{"compound": "wurtzite ZnO", "system": "(0001) film at +2% biaxial strain, single domain", "method": "r2SCAN meta-GGA", "remark": "not checked against measurements; may be wrong, to judge by measurements", "piezoelectric constant d33,f of a clamped film (along its normal) [pm/V]": 8.68}
{"compound": "In-Ga-Zn oxide (amorphous, 5:1:3 metal atomic ratio)", "system": "Zn atom (bonded to 4 O at 1.90 to 2.06 Å), sample 3, generated by quenching, no defect introduced", "method": "HSE06 on r²SCAN geometries", "remark": "such values missed their lab check; a learned potential made the glass", "quadrupole coupling C_Q of ⁶⁷Zn [MHz]": 27.9}
{"compound": "gas-phase dissociation SbCl2(OMe) → SbCl2 + OCH3", "method": "PBE0-D3(BJ)//ωB97X-D3(BJ)", "remark": "not checked against measurements", "bond dissociation energy at 0 K [eV]": 2.93}
{"compound": "the reaction RhCl(CO)2* + B* → Rh(CO)2* + BCl* on Rh(111)", "method": "r²SCAN+rVV10//rev-vdW-DF2", "remark": "the same calculation in rev-vdW-DF2 missed its lab check; the slab's lower magnetic state isn't used", "activation barrier from the separately adsorbed reactants [eV]": 0.54}
{"compound": "HI* + * → H* + I* on Cu(111), with * a surface site", "method": "RPBE//rev-vdW-DF2", "remark": "the path may rise further; only an estimate, as no saddle converged", "energy of the transition state relative to the gas-phase reactant [eV]": 0.16}
{"compound": "In-Ga-Zn oxide (amorphous, 4:2:3 metal atomic ratio)", "system": "O atom (neighbours Zn at 2.02 Å (which has 4 O), In at 2.04 Å (5 O), Zn at 2.11 Å (5 O), In at 2.12 Å (6 O)), sample 1, generated by quenching, no defect introduced, smeared by 1 eV, energy axis anchored to the peak position measured for ZnO", "method": "r²SCAN with a full core hole", "remark": "such values missed their lab check; a learned potential made the glass", "onset of the O K-edge absorption (where the cross-section reaches 0.25 Mb) [eV]": 531.51, "centroid of the O K-edge absorption (over 528 to 548 eV) [eV]": 538.72, "peak energy of the O K-edge absorption (1st of 5 peaks) [eV]": 533.4, "peak energy of the O K-edge absorption (2nd of 5 peaks) [eV]": 535.8, "peak energy of the O K-edge absorption (3rd of 5 peaks) [eV]": 538.6, "peak energy of the O K-edge absorption (4th of 5 peaks) [eV]": 540.3}
{"compound": "oxygen vacancy near the a-Al₂O₃/a-SiO₂ interface", "system": "1.2 Å into the amorphous Al2O3 from interface 1, total charge +1, reaction: H in the O vacancy → the vacancy + H on a nearby anion", "method": "r²SCAN + harmonic transition-state theory", "remark": "one path at one site in one model; an end point may not be fully relaxed; may include a change elsewhere in the stack; only H's modes are counted; no tunnelling; not checked against measurements", "kinetic isotope effect on the forward rate, hydrogen over deuterium (at 125 °C)": 1.7, "kinetic isotope effect on the forward rate, hydrogen over deuterium (at 400 °C)": 1.5, "kinetic isotope effect on the reverse rate, hydrogen over deuterium (at 125 °C)": 3.3, "kinetic isotope effect on the reverse rate, hydrogen over deuterium (at 400 °C)": 2.2}
{"compound": "tetragonal germanium(IV) oxide", "system": "Ti_Ge, lowest-energy configuration for each charge state", "method": "DD-r²SCAN", "remark": "the supercell may bias an open shell's anisotropy; not checked against measurements", "lowest principal value of the elastic dipole (positive if it expands the crystal) (charge -1, Fermi level at the valence band top) [eV]": 5.8, "middle principal value of the elastic dipole (positive if it expands the crystal) (charge -1, Fermi level at the valence band top) [eV]": 13.6, "highest principal value of the elastic dipole (positive if it expands the crystal) (charge -1, Fermi level at the valence band top) [eV]": 15.7}